Computed values

crystal  space group  system  functional  density of states within about 0.4 eV of the Fermi level [states/eV per atom]
ZrPdAg  P4/nmm  Nb_{Zr} defect, 1 in 8  r2SCAN+SOC  0.512